Within DLPNO-CCSD(T)/CBS//B3LYP-D4 plus ωB97M-V/SMD solvation, the reaction in water in which HO₂⁻ retains its O–O bond while cleaving the Si–O bond of a Si(OSiH₃)(OH)₂-OH cluster used to model SiO₂ (3 further explicit waters, etchant at 1 mol/L, associative path) (remark: this method missed its lab check; the change with temperature is unreliable) is found to have a base-10 logarithm of the per-bond Eyring rate in s⁻¹ at 80 °C and an etchant concentration of 1 mol L⁻¹ of 1.3.
the aqueous oxidation of the Si-Ge bond of Si(GeH3)(OH)2-GeH3 (a cluster model of SiGe) by H2O2 (6 further explicit waters, etchant at 1 mol/L, multistep oxidation) was studied in PBE0-D3(BJ)/SMD//B3LYP-D4 (remark: this method missed its lab check; the change with temperature is unreliable; ωB97M-V's barriers for Ge and SiGe are far above those from measured etch rates), where its base-10 logarithm of the per-bond Eyring rate in s⁻¹ at 80 °C and an etchant concentration of 1 mol L⁻¹ equals 1.1.
the oxidation of SiF₃-H at its Si-H bond by HCl-containing aqueous H₂O₂ (3 further explicit waters, etchant at 1 mol/L, its parts already together, multistep oxidation) was studied in LC-ωPBE-D3(BJ)/SMD//B3LYP-D4 (remark: this method missed its lab check; the change with temperature is unreliable), where its common logarithm of the transition-state theory (TST) rate per bond per second with 1 molar pre-associated etchant at 80 °C equals -5.1.
the Si-O bond-breaking step in wet etching of SiO₂ (modeled by the SiF₃-OSiH₃ cluster) by liquid water (2 further explicit waters, in pure water, associative path) was studied in ωB97M-V/C-PCM//B3LYP-D4 (remark: this method missed its lab check; the change with temperature is unreliable), where its log10 of the Eyring rate constant per bond (s⁻¹) in pure water at 80 °C equals 6.1 and its log10 of the Eyring rate constant per bond (s⁻¹) in pure water at 160 °C equals 5.6.
the aqueous cleavage of the Sn-N bond of Sn(OH)3-NHSn(OH)3 (a cluster model of the oxidised surface of a nitride of Sn) by H2O2 (keeping its O-O bond) (3 further explicit waters, etchant at 1 mol/L, a path on which the metal first binds the new group) was studied in PBE0-D3(BJ)/SMD//B3LYP-D4 (remark: this method missed its lab check; the change with temperature is unreliable; the metal has fewer neighbors than in many solids, so may react far more easily than its film; the metal may hold too few waters; ωB97M-V's barriers on metals are below measured ones; forms with a further bridge, which can be much lower, were left out), where its base-10 logarithm of the per-bond Eyring rate in s⁻¹ at 80 °C and an etchant concentration of 1 mol L⁻¹ equals 3.5.
the aqueous cleavage of the Mo-O bond of MoO2(OH)-OMoO2OH (a cluster model of MoO3) by F⁻ (3 further explicit waters, etchant at 1 mol/L, a path on which the metal first binds the new group) was studied in ωB97M-V/C-PCM//B3LYP-D4 (remark: this method missed its lab check; the change with temperature is unreliable; the metal has fewer neighbors than in many solids, so may react far more easily than its film; the metal may hold too few waters; ωB97M-V's barriers on metals are below measured ones; forms with a further bridge, which can be much lower, were left out), where its base-10 logarithm of the per-bond Eyring rate in s⁻¹ at 80 °C and an etchant concentration of 1 mol L⁻¹ equals 6.9.
Si–N bond scission by NH₄⁺/HF₂⁻ in water for the Si(NHSiH₃)(NH₂)₂-NH₂ cluster model of silicon nitride (3 further explicit waters, etchant at 1 mol/L, its parts already together, associative path) was studied in ωB97M-V/C-PCM//B3LYP-D4 (remark: this method missed its lab check; the change with temperature is unreliable; ωB97M-V's Si-N barriers are far below those from measured etch rates), where its common logarithm of the transition-state theory (TST) rate per bond per second with 1 molar pre-associated etchant at 80 °C equals 5.4.
Si–O bond cleavage in SiF₃-OSi(OH)₃ (a cluster model of SiO₂) by OH⁻ in aqueous solution (1 further explicit water, etchant at 1 mol/L, associative path) was studied in DLPNO-CCSD(T)/CBS//B3LYP-D4 plus ωB97M-V/SMD solvation (remark: this method missed its lab check; the change with temperature is unreliable; with so few waters the barrier may be far off), where its base-10 logarithm of the per-bond Eyring rate in s⁻¹ at 80 °C and an etchant concentration of 1 mol L⁻¹ equals -1.8.